Computed values

We ran r2SCAN on Bi2MgBa in Imm2 and found that its theoretical band-gap energy is 0.00 eV.

When MgS4 in C2 is calculated with GW (G0W0@r²SCAN), the theoretical band-gap energy is 3.63 eV.

We ran r2SCAN on niobium indium carbide in P-3m1 and found that its theoretical band-gap energy is 0.00 eV. As measured, Nb2InC (P63/mmc) has a band gap of 0 eV (a metal, no gap).

When BiLaNa2Te4 in C2/m is calculated with HSE06+D3, the theoretical band-gap energy is 2.03 eV.